DFT results

tetragonal KNaCaSn (P4/nmm) by r²SCAN => formation enthalpy -0.40 eV per atom